DFT results

compound & symmetry & case & theory & result \\
\hline
monoclinic GaAlO3 & - & -1% biaxial strain in the (001) plane & DFT-PBEsol & distance from oxygen to the furthest atom in its first coordination sphere 2.057 angstrom; lattice strain Δd/d0 of the (001) planes 0.616 % \\
ordered SrZr0.5Hf0.5O3 & Amm2, No. 38 & at 6 GPa & DFT-PBE & distance from oxygen to the furthest atom in its first coordination sphere 2.080 angstrom; relative volume change -3.647 % \\
ordered Zr0.5Ti0.5O2 & Cm, No. 8 & +3% biaxial strain in the (001) plane & DFT-PBEsol & distance from oxygen to the furthest atom in its first coordination sphere 2.490 angstrom; lattice strain Δd/d0 of the (001) planes -2.559 % \\
ordered Ba0.5Sr0.5Hf0.5Ti0.5O3 & Pmmm, No. 47 & -1% uniaxial strain along [001] & DFT-PBEsol & distance from oxygen to the furthest atom in its first coordination sphere 2.062 angstrom; average transverse strain 0.256 % \\
BaSrZr2O6 & Cmcm & -0.8% biaxial strain in the (001) plane & DFT-r2SCAN & distance from oxygen to the furthest atom in its first coordination sphere 2.113 angstrom; lattice strain Δd/d0 of the (001) planes 0.578 % \\
boehmite (HAlO2) & Cmc21, No. 36 & +0.8% biaxial strain in the (010) plane & PBE+D3(BJ) & distance from oxygen to the furthest atom in its first coordination sphere 1.961 angstrom; lattice strain Δd/d0 of the (010) planes -0.523 % \\
ordered Mg0.25Zn0.75O & Pmm2, No. 25 & +0.75% biaxial strain in the (001) plane & DFT-PBE & distance from oxygen to the furthest atom in its first coordination sphere 2.014 angstrom; lattice strain Δd/d0 of the (001) planes -1.129 % \\
ordered Hf0.25Zr0.75O2 & Pmm2, No. 25 & -1.6% uniaxial strain along [010] & DFT-PBEsol & distance from oxygen to the furthest atom in its first coordination sphere 2.590 angstrom; average transverse strain 0.563 % \\
TiV2NbO8 & Pmmm, No. 47 & -0.8% uniaxial strain along [100] & DFT-PBE & distance from oxygen to the furthest atom in its first coordination sphere 2.007 angstrom; average transverse strain 0.253 % \\
TaOTe & Pmn21, No. 31 & - & DFT-PBEsol & distance from oxygen to the furthest atom in its first coordination sphere 2.048 angstrom \\
ordered Mg0.4Zn0.6O & Imm2, No. 44 & - & DFT-PBEsol & distance from oxygen to the furthest atom in its first coordination sphere 1.982 angstrom \\
α-cadmium orthotellurate & - & +1% biaxial strain in the (001) plane & DFT-PBEsol & distance from oxygen to the furthest atom in its first coordination sphere 1.965 angstrom; lattice strain Δd/d0 of the (001) planes -1.223 % \\